Calculated properties

| Compound | Space group | Case | Functional | Remark | Work function [eV] |
|---|---|---|---|---|---|
| SnRhSr(1 0 0) | P4/nmm, #129 | 9.0 Å thick film | r²SCAN | - | 3.10 |
| ZrYP2(11-20) | R-3m, #166 | 13.3 Å thick film | HSE | - | 3.50 |
| ordered Ta0.5Nb0.5C(0 0 1) | I41/amd, #141 | 4.4 Å thick film | r2SCAN+SOC | doubtful | 3.23 |
| InHf5(10-10) | P-62m, #189 | 4.7 Å thick film | HSE | - | 3.47 |
| InAu2Hf2(1 0 1) | P42/mnm, #136 | 10.2 Å thick film | r²SCAN | - | 3.94 |
| MnAu2Ga | Fm-3m | (110) surface, 4.5 Å film | HSE | - | 4.48 |
| PtCuSb(1 1 0) | F-43m, #216 | 12.9 Å thick film | r²SCAN | - | 4.80 |
| CaIrGaSn | Cmc21 | (110) surface, 11.8 Å film | SCAN+rVV10 | - | 4.53 |